Simulation summary

tetragonal Bi1 Cu1 Pd2 (space group P4/mmm, #123) / r²SCAN / nearest neighbours (Pd–Cu) 2.67 Å / nearest neighbours (Pd–Bi) 2.95 Å
monoclinic Cs2 I6 In1 Rb3 (space group C2/m, #12) / r²SCAN+rVV10 / formation energy -1.51 eV per atom
monoclinic Gd1 Na1 S4 Si1 (space group P21, #4) / r²SCAN / mean Bader charge (Na) 0.89 e / mean Bader charge (Gd) 1.96 e / mean Bader charge (Si) 2.71 e / mean Bader charge (S) -1.39 e
monoclinic P6 Pd4 Sr1 (space group C2/c, #15) / r²SCAN / mean Bader charge (Sr) 1.45 e / mean Bader charge (Pd) -0.16 e / mean Bader charge (P) -0.13 e
monoclinic As6 Ce1 Sr3 Th2 (space group C2/m, #12) / r²SCAN+rVV10 shifted to the HSE06 gap / refractive index at long wavelengths 3.35 / electronic permittivity 11.2 / refractive index at 589 nm 3.13 / birefringence at long wavelengths 0.321 / birefringence at 589 nm 0.133 / onset of direct absorption at 1 per μm 1.44 eV
SrIrIn (space group Pnma) / r²SCAN / mean Bader basin volume (Sr) 18.6 Å³ / mean Bader basin volume (Ir) 31.0 Å³ / mean Bader basin volume (In) 21.8 Å³
Cu2InAlSe2S2 (space group P1) / r²SCAN+SOC / valence spin splitting 6 meV / valence spin splitting coefficient α 0.14 eV Å / conduction spin splitting 0.00 meV / conduction spin splitting coefficient α 0.18 eV Å
cubic F6 Li1 Pu1 Rb2 (space group Fm-3m, #225) / r²SCAN / energy above hull 66 meV/atom / cohesive energy 4.58 eV/atom / density 5.42 g/cm³ / formation energy with spin-orbit coupling -3.409 eV/atom